{"formula": "hexagonal cadmium telluride", "xc": "SevenNet-l3i5 (machine-learned potential)", "shear modulus (Hill average) [GPa]": 11.26, "Young's modulus (Hill average) [GPa]": 30.64, "elastic constant C11 [GPa]": 51.80, "elastic constant C12 [GPa]": 31.23, "elastic constant C13 [GPa]": 26.05, "elastic constant C33 [GPa]": 60.28, "experiment": "CdTe (F-43m): shear modulus = 14.2 GPa; CdTe (zincblende, F-43m): Young's modulus = 37 GPa"}
{"formula": "ordered In0.5Al1.5BN3", "sg": "P3m1, no. 156", "xc": "PET-MAD-S 1.6 (machine-learned potential)", "shear modulus (Hill average) [GPa]": 53.70, "Young's modulus (Hill average) [GPa]": 148.4, "elastic constant C11 [GPa]": 251.1, "elastic constant C12 [GPa]": 224.0, "elastic constant C13 [GPa]": 98.02, "elastic constant C33 [GPa]": 571.6}
{"formula": "B4NP2As", "sg": "Amm2, no. 38", "xc": "GFN1-xTB (tight binding)", "remark": "doubtful: the cell is unstable against strain in DFT", "shear modulus (Hill average) [GPa]": 129.6, "Young's modulus (Hill average) [GPa]": 317.6, "Poisson's ratio (Hill average)": 0.225, "Vickers hardness (empirical estimate) [GPa]": 19.57, "longitudinal speed of sound in a polycrystal [km/s]": 9.878, "transverse speed of sound in a polycrystal [km/s]": 5.884}
{"formula": "PbSnBa2O6", "sg": "P4/mmm, no. 123", "xc": "PBE+D3", "remark": "doubtful", "shear modulus (Hill average) [GPa]": 77.85, "Young's modulus (Hill average) [GPa]": 192.7, "elastic constant C11 [GPa]": 246.0, "elastic constant C12 [GPa]": 61.84, "elastic constant C13 [GPa]": 60.89, "elastic constant C33 [GPa]": 243.3}
{"formula": "ScGaN2", "sg": "P4/mmm", "case": "on the lattice of ScAlN2", "xc": "DFT-PBE", "shear modulus (Hill average) [GPa]": 155.6, "Young's modulus (Hill average) [GPa]": 385.7, "elastic constant C11 [GPa]": 476.3, "elastic constant C12 [GPa]": 110.0, "elastic constant C13 [GPa]": 157.2, "elastic constant C33 [GPa]": 419.7}
{"formula": "fluorite-type Ga2Pt", "sg": "Fm-3m, no. 225", "case": "with the lattice vectors of PtAl2", "xc": "PET-MAD-S 1.6 (machine-learned potential)", "shear modulus (Hill average) [GPa]": 8.17, "Young's modulus (Hill average) [GPa]": 23.94, "elastic constant C11 [GPa]": 127.9, "elastic constant C12 [GPa]": 106.2, "elastic constant C44 [GPa]": 6.74}
{"formula": "SrZrO2Te", "sg": "P4/mmm", "xc": "DFT-PBEsol", "shear modulus (Hill average) [GPa]": 48.61, "Young's modulus (Hill average) [GPa]": 124.2, "elastic constant C11 [GPa]": 240.5, "elastic constant C12 [GPa]": 103.2, "elastic constant C13 [GPa]": 19.03}
{"formula": "ordered Ge1.5Si1.5N4", "sg": "C2, no. 5", "xc": "SevenNet-l3i5 (machine-learned potential)", "shear modulus (Hill average) [GPa]": 119.0, "Young's modulus (Hill average) [GPa]": 300.6}